Q: What does HSE06 give for the (110) surface of Sr3Bi2O in Cmcm (3.8 Å film)?
A: The theoretical band gap E_g is 0.00 eV.

Task: estimate the HSE06 result for the (100) surface of Ni5Al3 in Pbam (7.4 Å film).
Answer: theoretical band gap E_g 0.00 eV

Q: What does HSE06 give for the (100) surface of HfFe4Ge2 in P42/mnm (3.5 Å film)?
A: The theoretical band gap E_g is 0.00 eV.

Q: What does HSE06 give for the (11-20) surface of CaYPt4Sn2 in P-6m2 (4.5 Å film)?
A: The theoretical band gap E_g is 0.00 eV.

Task: estimate the HSE12s result for the (1 0 0) surface of Nb3Rh7 in C2/m (20.6 Å film).
Answer: theoretical band gap E_g 0.00 eV

Task: estimate the HISS result for the (110) surface of Sn2Zr3Se8 in C2/m (6.7 Å film).
Answer: theoretical band gap E_g 1.67 eV

In experiments on CaCuO2 (P4/mmm), the band gap is 1.5 eV.
Q: What does HSE12s+SOC give for CaCuO2 in Cmmm?
A: The theoretical band gap E_g is 0.00 eV.

Task: estimate the HSE12s result for Pb3S2Te in C2/m.
Answer: theoretical band gap E_g 0.61 eV

Q: What does HSE06 give for Zn3TlInSe6 in R3?
A: The theoretical band gap E_g is 1.31 eV.

Task: estimate the HSE06 result for a thin film exposing the (100) face of Pt4Ni5 (about 8 Å thick ({110} on the underlying cubic axes), with Cu for the outermost Ni).
Answer: theoretical band gap E_g 0.00 eV

Task: estimate the SOGGA result for Ca2Pd6Ge3 in P-62m.
Answer: theoretical band gap E_g 0.00 eV

Task: estimate the PBEsol result for a thin film exposing the (100) face of ScZrIn (about 8 Å thick).
Answer: theoretical band gap E_g 0.00 eV

Q: What does r2SCAN give for the (0 1 0) surface of Ag5Cu4 in Fmm2 (5.9 Å film)?
A: The theoretical band gap E_g is 0.00 eV.

Q: What does HSE06 give for Zr2Ti4TaMoGe4 in I4mm?
A: The theoretical band gap E_g is 0.00 eV.

Task: estimate the HSE06 result for the (010) surface of Rb2CuVS4 in Fddd (13.2 Å film).
Answer: theoretical band gap E_g 1.81 eV

Task: estimate the HSEsol result for a two-dimensional (2D) nanosheet of SnInSbTe4 in R3m (1 layer).
Answer: theoretical band gap E_g 0.56 eV